Task: estimate the GGA-PBEsol result for C14 Laves phase Fe2Ti (+3% uniaxial deformation along [11-20], cell otherwise fixed).
Answer: magnetization M 0.4 μ_B/atom

Task: estimate the rev-vdW-DF2 result for AlFeLa2O6 (Pmmm, no. 47).
Answer: magnetization M 0.2 μ_B/atom

Task: estimate the GGA-PBE result for Bi2FeO6Sc (R3, no. 146) (+3% biaxial strain parallel to (0001)).
Answer: magnetization M 0.5 μ_B/atom

Task: estimate the r2SCANh result for rutile F2Mn (P4_2/mnm, no. 136).
Answer: magnetization M 0.0 μ_B/atom

Task: estimate the GGA-PBE result for AlFe3 (Fm-3m, no. 225).
Answer: magnetization M 1.5 μ_B/atom
Measurements on it find a saturation moment per atom of 1.3 μB.

Q: What does PBE+U give for GdN (Fm-3m, no. 225)?
A: The magnetization M is 3.5 μ_B/atom.
When it is measured, the saturation moment per atom is 3.3 μB (0 K).

Task: estimate the PBE+U result for Cr2IrO6 (P4_2/mnm, no. 136).
Answer: magnetization M 0.6 μ_B/atom

Q: What does GGA-PBEsol give for O4TaV (Cmc2_1, no. 36) (at p = 10 GPa)?
A: The magnetization M is 0.3 μ_B/atom.

Q: What does GGA-PBEsol give for GaNNi3 (Pm-3m, no. 221) (constrained to the Mn3GaN lattice)?
A: The magnetization M is 0.0 μ_B/atom.

Task: estimate the PBE+U result for Ba4Cr5O14Sr (P-3m1, no. 164).
Answer: magnetization M 0.0 μ_B/atom

Q: What does r²SCAN give for MnO2 (Pnnm, no. 58)?
A: The magnetization M is 0.0 μ_B/atom.

Q: What does GGA-PBEsol give for MnPb2S3 (C2/m, no. 12)?
A: The magnetization M is 0.0 μ_B/atom.

Q: What does GGA-PBE give for MnO6TiZn2 (P4/mmm, no. 123)?
A: The magnetization M is 0.3 μ_B/atom.

Task: estimate the r²SCAN result for Cr4MgSe8 (R3m, no. 160) (constrained to the MgCr4S8 lattice).
Answer: magnetization M 0.8 μ_B/atom

Task: estimate the PBE+U result for Li2MnO6Se (Pnn2, no. 34).
Answer: magnetization M 0.3 μ_B/atom

Q: What does GGA-PBEsol give for Co3FeNi3Pt (Pmm2, no. 25) (-2.4% axial strain in the [010] direction)?
A: The magnetization M is 1.3 μ_B/atom.